DFT results

chd adsorbed on Ru(0001) precovered with 2.9 tmm per nm² (1.02 nm² cell, chd: 1,3-cyclohexadiene, tmm: trimethylenemethane) was studied in rev-vdW-DF2, where its longest C-C bond length in the adsorbate equals 1.53 Å.
Within rev-vdW-DF2, the cyclo[CH$_{2}$CH$_{2}$CH$_{2}$CH$_{2}$CH$_{2}$] surface species on iridium (111) is found to have a longest C-C bond length in the adsorbate of 1.54 Å.
Within rev-vdW-DF2, Ti(cyclo[CCHCHCHCHCH]) adsorbed on Si/Ti-terminated Ti5Si3(0001) (remark: the program warned about an electronic state) is found to have a longest C-C bond length in the adsorbate of 1.48 Å.
Within rev-vdW-DF2, Mo((CH3)3CN)2(CH3NCH2)(N(CH3)2) adsorbed on Mo(111) is found to have a longest C-C bond length in the adsorbate of 1.56 Å.
Ti(CH3C(CH2)CH3)Br3 adsorbed on Al-terminated γ-TiAl(110) was studied in rev-vdW-DF2 (remark: some starts fell apart, so it may be short-lived), where its longest C-C bond length in the adsorbate equals 1.55 Å.
C6H6 adsorbed on Al-terminated Al3Ti(110) was studied in rev-vdW-DF2, where its longest C-C bond length in the adsorbate equals 1.40 Å.
C$_{6}$H$_{6}$/Mo$_{3}$Si(110) (Si-terminated) was studied in rev-vdW-DF2, where its longest C-C bond length in the adsorbate equals 1.40 Å.